Simulation summary

GGA-PBEsol predicts that KCa2Cd2As3 in R-3m has a formation energy per atom of -0.67 eV atom⁻¹.

HSE06+BSE predicts that alpha-trisilicon tetranitride (+1.5% (11-20) biaxial strain) has a RI at 589 nm (incl. excitons) of 2.108. Experiment gives unstrained Si3N4 (α, P31c) a refractive index of 2.1 (single crystal).

PBEsol+DMFT predicts that L21 NbCo2Al ((001)-plane biaxial strain: +1.6%, cell clamped out of plane) has a largest persistent d-electron local moment in the paramagnet of 0.619 μ_B, a largest instantaneous d-electron local moment of 1.713 μ_B and a mass enhancement factor of 2.191.

GGA-PBEsol gives BaAu2P4 in I4/mmm (remark: without LO-TO splitting) a highest-frequency Γ mode without LO–TO splitting of 445 1/cm.

PBEsol+SOC gives ScIr2In in Fm-3m an average DOS within approximately ±0.2 eV of the Fermi level of 0.224 states/eV per atom and a Fermi velocity averaged over the Fermi surface of 3.701 10⁵ m/s.

HISS predicts that SbSe2S3F in P1 (on the lattice of AsSe2S3F) has a calculated Eg of 1.51 eV.

GGA-PBEsol predicts that SnCSi in Imm2 has a V/N of 16.9 Å³/atom.

HSE06 predicts that CaBiO2I in I4mm has a formation energy per atom of -1.86 eV atom⁻¹.

r²SCAN gives CaZnRuSi2 in I-4m2 an average DOS within approximately ±0.2 eV of the Fermi level of 0.477 states/eV per atom.

r²SCAN gives CsCuC2 in P42/mmc ([110] axis strained uniaxially by +1.5%) a strain energy Es of 0.095 meV per atom and a stress along the uniaxial loading direction (positive for tension) of 0.075 GPa.

r²SCAN predicts that Y2AsN in P4/mmm (at p = 5 GPa) has a minimum optical phonon frequency ω_min at the Γ point (imaginary modes negative) of -172.6 1/cm.

GGA-PBEsol gives pilsenite (Bi4Te3) a formation energy per atom of -0.16 eV atom⁻¹.

HSE06 gives CuGa3P2Te2 in P-4m2 a calculated direct band gap of 1.143 eV.

r2SCAN+SOC gives ordered PbCdS1.5Te0.5 in Pm a calculated Eg of 0.97 eV.

PET-OMat-S (machine-learned potential) gives Ti2Fe3S4 in Cm a VRH shear modulus G of 35.39 GPa, a Young's modulus E in the Hill approximation of 91.04 GPa, a Γ-point frequency of the computational cell's topmost phonon branch of 381.7 1/cm, an enthalpy of mixing ΔH_mix from the I4/m end members Ti5S4 and Fe5S4 of 1.131 meV per atom, a Hill-averaged Poisson ratio of 0.286 and a longitudinal wave velocity of the polycrystalline aggregate of 4.986 km/s.

GGA-PBEsol predicts that Sc3AlSi2 in Immm ([100], [010] shear strain component = +3.38%) has a minimum optical phonon frequency ω_min at the Γ point (imaginary modes negative) of 147.8 1/cm.